monoclinic MnH2F6 (C2/c) | r²SCAN+U+rVV10 | Mn-site V_zz: 3.16 ×10²¹ V/m² | manganese electric field gradient (EFG) asymmetry parameter: 0.53 | magnitude of the Mn quadrupole coupling constant: 25.2 MHz | highest Mn NQR frequency: 7.21 MHz | H-site V_zz: 3.65 ×10²¹ V/m² | hydrogen electric field gradient (EFG) asymmetry parameter: 0.01
orthorhombic Pd2Sr2Si (Fdd2) | r²SCAN | abs. cross section per particle volume (small sphere in water, 400–700 nm): 25 μm²/μm³ | abs. cross section per particle volume (small sphere in water, 700–1350 nm): 5.0 μm²/μm³
monoclinic C4H9ClO2S (P2_1/c) | r²SCAN+rVV10 | NN H–O separation: 1.02 Å | NN C–H separation: 1.09 Å | NN C–O separation: 1.22 Å | NN C–S separation: 1.79 Å | NN H–Cl separation: 1.90 Å
monoclinic Zr2NiSe4 (Cm) | r²SCAN | abs. cross section per particle volume (small sphere in water, 400–700 nm): 12 μm²/μm³ | abs. cross section per particle volume (small sphere in water, 700–1350 nm): 5.1 μm²/μm³
Y4Rh3Ga (Pmm2) | r²SCAN | shear modulus G: 25.9 GPa | tensile modulus: 70.9 GPa | lateral contraction ratio ν: 0.37 | volumetric mass density: 7.00 g/cm^3 | bulk modulus (K): 87.5 GPa | A_U: 1.2
trigonal AlBiAsO6 (P-31c) | r²SCAN | hyperbolic window width: 0.04 eV | mean imaginary part of the interband dielectric function from 800 to 2500 nm: 0.50
cubic CdKCs2F6 (Fm-3m) | r²SCAN | total magnetic moment per atom: 0.1 μB per atom
rhombohedral ScFeSr3O6 (R-3c) | r²SCAN+U shifted to the HSE06 gap | refractive index n (λ → ∞): 1.97 | high-frequency dielectric constant: 3.86 | n(589 nm): 2.01 | Δn(λ → ∞): 0.101 | Δn at 589 nm: 0.116 | V_d: 27
monoclinic ZrSc3O6 (P2_1/m) | r²SCAN (remark: metallic, and in good metals electrons carry most of the heat) | K/μ: 2.11 | longitudinal sound velocity: 8.22 km s⁻¹ | transverse speed of sound: 4.43 km s⁻¹ | average sound velocity: 4.95 km s⁻¹ | T_Debye: 661 K | minimum lattice contribution to the thermal conductivity: 1.9 W/mK
GdAg6O8Cl (Fm-3m) | r²SCAN | imaginary part of the dielectric constant due to interband transitions at 0.5 eV: 5.2 | imaginary part of the dielectric constant due to interband transitions at 0.75 eV: 6.4 | imaginary part of the dielectric constant due to interband transitions at 1 eV: 4.3 | imaginary part of the dielectric constant due to interband transitions at 1.25 eV: 2.6 | imaginary part of the dielectric constant due to interband transitions at 1.5 eV: 4.0 | imaginary part of the dielectric constant due to interband transitions at 2 eV: 2.5
trigonal CuAgBaF6 (P312) | r²SCAN | m_e*: 4.90 m_e
tetragonal ZnTiZr (P4/nmm) | r²SCAN | shear modulus G: 42.2 GPa | tensile modulus: 111 GPa | lateral contraction ratio ν: 0.32 | volumetric mass density: 6.25 g/cm^3 | bulk modulus (K): 104 GPa | A_U: 0.70
triclinic C18H26F12HgN2P2S2 (P-1) | r²SCAN | r2SCAN band gap without spin-orbit coupling: 2.97 eV
tetragonal Zn2CuIr (P4/mmm) | r²SCAN | plasma energy: 5.40 eV | v_F,rms: 7.67 ×10⁵ m/s | resistivity–mean free path product (ρλ): 13.7 ×10⁻¹⁶ Ω m² | minimum unscreened plasma frequency: 4.88 eV | largest principal plasma frequency: 6.32 eV | product of bulk resistivity and mean free path (ρ_0λ) along the optimal axis: 10.0 ×10⁻¹⁶ Ω m²
rhombohedral In4Ag2PdLa (R-3m) | r²SCAN | NN Ag–In separation: 2.79 Å | NN Pd–In separation: 2.85 Å | NN La–In separation: 3.30 Å
triclinic C14H14O2S2 (P-1) | r²SCAN+rVV10 | heat of formation: -0.1 eV/atom
monoclinic Zn7Ti3 (C2/m) | r²SCAN | net magnetization: 0.028 T | spin polarisation at the Fermi level: -22 %
monoclinic PuMg3N4 (P2/c) | r²SCAN shifted to the HSE06 gap | refractive index n (λ → ∞): 2.80 | high-frequency dielectric constant: 7.86 | n(589 nm): 3.17 | Δn(λ → ∞): 0.510 | Δn at 589 nm: 0.962 | photon energy at which the direct absorption coefficient reaches 1 μm⁻¹: 1.79 eV
rhombohedral CrAlBi2O6 (R3) | r²SCAN + spin-orbit coupling | Cr orbital moment for magnetization along the c axis: -0.028 μB | orbital moment μ_L of Cr for spins parallel to the a axis: -0.029 μB
CsClO2 (Cmcm) | r²SCAN | a-axis hole effective mass: 1.9 m_e | m*_h,b: 2.5 m_e | effective mass of holes in the c direction: 3.8 m_e
rhombohedral MgSO3 (R-3) | HSE | computed E_g: 6.4 eV
monoclinic C7H5I2O2Re (C2/m) | r²SCAN+rVV10 | computed E_g: 2.1 eV
Ni2RhPtSi2 (P4mm) | r²SCAN | Fermi-level density of states: 0.35 per eV per atom
orthorhombic Rh2Se3 (Pbcn) | r²SCAN | compression modulus: 134 GPa
trigonal Au3Mg2Y (P-3m1) | r²SCAN | 4d-projected local density of states at the Fermi level per eV per yttrium atom: 1.03 | 5d-projected local density of states at the Fermi level per eV per gold atom: 0.054
RbNa2Tl3I6 (C2/m) | r²SCAN+rVV10 | NN Na–I separation: 3.19 Å | NN Tl–I separation: 3.36 Å | NN Rb–I separation: 3.50 Å
orthorhombic RhYSi3 (Cmmm) | r²SCAN | Fermi-level density of states: 0.43 per eV per atom
hexagonal GaV4SiC2 (P-6m2) | r²SCAN | plasma energy: 3.68 eV | v_F,rms: 3.87 ×10⁵ m/s | resistivity–mean free path product (ρλ): 15.0 ×10⁻¹⁶ Ω m² | minimum unscreened plasma frequency: 1.67 eV | largest principal plasma frequency: 4.36 eV | product of bulk resistivity and mean free path (ρ_0λ) along the optimal axis: 11.0 ×10⁻¹⁶ Ω m²
monoclinic C6H10N8O12Sr (C2/c) | r²SCAN + spin-orbit coupling | magnitude of the valence-band spin splitting: 0.00 meV | valence-band spin-splitting coefficient α: 0.00 eV Å | magnitude of the conduction-band spin splitting: 0.00 meV | coefficient α of the linear-in-k spin splitting in the conduction band: 0.00 eV Å
monoclinic Ga3Ir2La3 (C2/m) | r²SCAN | CIELAB lightness: 78 | color coordinate a*: 0.00 | CIE 1976 b* coordinate: 3 | C*_ab: 3
rhombohedral AlLaH6 (R-3m) | r²SCAN | m* of holes parallel to the (001) plane: 0.88 m_e | effective mass of holes in the c direction: 1.1 m_e
cubic AlZnMgY (F-43m) | r²SCAN | Fermi-level density of states: 0.23 per eV per atom